DFT results

According to HSE06 + spin-orbit coupling, the interface of In0.3125Ga0.6875As0.125Sb0.875 with AlAsSb (Sb fraction 0.5) grown on GaSb(001) has an electron barrier from the first layer into the second of 0.378 eV, a hole barrier from the first layer into the second of 0.609 eV, a theoretical first layer's gap of 0.333 eV and a theoretical second layer's gap of 1.32 eV.
At the HSE06 + spin-orbit coupling level, the interface of SiGe (Ge fraction 0.84375) with SiSn (Sn fraction 0.0625) grown on Si(001) shows an electron barrier from the first layer into the second of -0.338 eV, a hole barrier from the first layer into the second of 0.632 eV, a theoretical first layer's gap of 0.552 eV and a theoretical second layer's gap of 0.846 eV.
At the HSE06 + spin-orbit coupling level, the interface of GaPSb (Sb fraction 0.5) with AlP grown on GaAs0.61P0.39(110) shows an electron barrier from the first layer into the second of -0.0692 eV, a hole barrier from the first layer into the second of 1.50 eV, a theoretical first layer's gap of 0.710 eV and a theoretical second layer's gap of 2.14 eV.
At the HSE06 + spin-orbit coupling level, the interface of HgCdTe (Hg fraction 0.6875) with Hg0.1875Zn0.25Cd0.5625Te grown on CdTe(001) shows an electron barrier from the first layer into the second of 0.661 eV, a hole barrier from the first layer into the second of 0.195 eV, a theoretical first layer's gap of 0.105 eV and a theoretical second layer's gap of 0.961 eV.
According to HSE06 + spin-orbit coupling, the interface of In0.5625Al0.0625Ga0.375As with Al0.3125Ga0.6875As0.8125Sb0.1875 grown on InP(001) has an electron barrier from the first layer into the second of 0.540 eV, a hole barrier from the first layer into the second of -0.157 eV, a theoretical first layer's gap of 0.691 eV and a theoretical second layer's gap of 1.07 eV.
At the HSE06 + spin-orbit coupling level, the interface of AlP with GaAs0.125P0.625Sb0.25 grown on GaP(001) shows an electron barrier from the first layer into the second of 0.437 eV, a hole barrier from the first layer into the second of -1.45 eV, a theoretical first layer's gap of 2.20 eV and a theoretical second layer's gap of 1.19 eV.
According to HSE06 + spin-orbit coupling, the interface of In0.25Ga0.75As0.4375P0.5625 with AlAs grown on GaAs(001) has an electron barrier from the first layer into the second of 0.0325 eV, a hole barrier from the first layer into the second of 0.341 eV, a theoretical first layer's gap of 1.60 eV and a theoretical second layer's gap of 1.97 eV.
According to HSE06 + spin-orbit coupling, the interface of SiGe (Ge fraction 0.90625) with Si grown on Si0.25Ge0.75(001) has an electron barrier from the first layer into the second of -0.737 eV, a hole barrier from the first layer into the second of 0.558 eV, a theoretical first layer's gap of 0.806 eV and a theoretical second layer's gap of 0.627 eV.
According to HSE06 + spin-orbit coupling, In0.8125Ga0.1875As/In0.4375Al0.4375Ga0.125As on InP(001) has an electron barrier from the first layer into the second of 0.566 eV, a hole barrier from the first layer into the second of 0.305 eV, a theoretical first layer's gap of 0.421 eV and a theoretical second layer's gap of 1.29 eV.
At the HSE06 + spin-orbit coupling level, the interface of SiGe (Ge fraction 0.875) with SiGe (Ge fraction 0.59375) grown on Si0.375Ge0.625(001) shows an electron barrier from the first layer into the second of -0.185 eV, a hole barrier from the first layer into the second of 0.282 eV, a theoretical first layer's gap of 0.834 eV and a theoretical second layer's gap of 0.931 eV.
According to a dielectric-dependent hybrid + spin-orbit coupling, the interface of β-(In0.125Ga0.875)2O3 with β-Al1.25In0.25Ga0.5O3 grown on β-Al0.25In0.25Ga1.5O3(010) has an electron barrier from the first layer into the second of 0.939 eV, a theoretical first layer's gap of 4.79 eV and a theoretical second layer's gap of 5.82 eV.
At the a dielectric-dependent hybrid + spin-orbit coupling level, PbTiO3/CaHfO3 on Ba0.5Pb0.5TiO3(001) (remark: this method failed a lab check: barrier for electrons) shows an electron barrier from the first layer into the second of 2.85 eV.